LAK on r2SCAN geometries gives a Ga atom (bonded to 4 O; to 5 O without the defect; 2.31 Å from the defect) at an O vacancy holding one H (charge +1; as H on metal; the missing O was bonded to 3 Ga; nearest metals Ga at 1.7 Å, Ga at 2.0 Å, Ga at 2.3 Å, Ga at 3.3 Å and In at 3.5 Å) in a-InGaO (In:Ga = 1:1) (remark: such values missed their lab check; a learned potential made the glass) a ⁷¹Ga quadrupolar coupling constant C_Q of -14.3 MHz.

LAK on r2SCAN geometries gives a Ga atom (bonded to 4 O at 1.79 to 1.91 Å) (the lower in coupling of 2 such) in a-GaZnO (Ga:Zn = 2:1) (quenched structure 7, no defects) (remark: such values missed their lab check; a learned potential made the glass) a ⁷¹Ga quadrupolar coupling constant C_Q of -18.1 MHz.

r²SCAN gives a Ga atom (bonded to 4 O; 2.84 Å from the defect) at interstitial H (charge -1; as H on metal; nearest metals Ga at 1.5 Å, In at 2.5 Å, Ga at 2.8 Å, Ga at 2.9 Å and Ga at 3.2 Å) in amorphous In-Ga oxide (In:Ga = 1:5) (remark: such values missed their lab check; a learned potential made the glass; usually not the lowest form at this charge) a ⁷¹Ga quadrupolar coupling constant C_Q of 17.2 MHz and a η (EFG) of 0.29.

HSE06 on r2SCAN geometries predicts that a Ga atom (bonded to 4 O; 3.67 Å from the defect) at an O vacancy holding one H (charge +1; as H on metal; the missing O was bonded to 2 Ga and 2 Zn; nearest metals Zn at 1.7 Å, Ga at 1.9 Å, Ga at 2.3 Å, Zn at 2.4 Å and Ga at 3.4 Å) in amorphous mixed oxide of indium, gallium and zinc in the atomic proportions 1:3:2 (remark: such values missed their lab check; a learned potential made the glass) has a ⁷¹Ga quadrupolar coupling constant C_Q of -15.1 MHz.

r2SCAN with semicore states gives a Ga atom (bonded to 4 O at 1.81 to 1.88 Å) (the 3rd highest in coupling of 3 such) in amorphous mixed oxide of indium, gallium and zinc in the atomic proportions 1:2:1 (quenched structure 6, no defects) (remark: such values missed their lab check; a learned potential made the glass; the sign means little, as η is near 1) a ⁷¹Ga quadrupolar coupling constant C_Q of -18.5 MHz.

HSE06 on r2SCAN geometries gives a Ga atom (bonded to 4 O; 3.50 Å from the defect) at interstitial H (charge -1; as H on metal; nearest metals Zn at 1.6 Å, Zn at 1.8 Å, Zn at 3.1 Å, Zn at 3.2 Å and Ga at 3.3 Å) in a-GaZnO (Ga:Zn = 1:5) (remark: such values missed their lab check; a learned potential made the glass; usually not the lowest form at this charge) a ⁷¹Ga quadrupolar coupling constant C_Q of -10.5 MHz.

r²SCAN predicts that a Ga atom (bonded to 4 O; 3.84 Å from the defect) at an O vacancy (charge +2; the missing O was bonded to 1 In, 1 Ga and 2 Zn; nearest metals In at 2.2 Å, Zn at 2.3 Å, Ga at 2.5 Å, Zn at 2.6 Å and In at 3.6 Å) in amorphous mixed oxide of indium, gallium and zinc in the atomic proportions 3:2:1 (remark: such values missed their lab check; a learned potential made the glass; includes a lasting rearrangement of the glass) has a ⁷¹Ga quadrupolar coupling constant C_Q of 16.5 MHz and a η (EFG) of 0.42.

HSE06 on r2SCAN geometries predicts that a Ga atom (bonded to 4 O; 3.43 Å from the defect) at interstitial H (charge +1; as a hydroxyl; nearest metals Ga at 2.4 Å, Ga at 2.7 Å, Ga at 2.7 Å, Ga at 3.4 Å and In at 3.5 Å) in amorphous mixed oxide of indium, gallium and zinc in the atomic proportions 2:3:1 (remark: such values missed their lab check; a learned potential made the glass) has a ⁷¹Ga quadrupolar coupling constant C_Q of 25.4 MHz.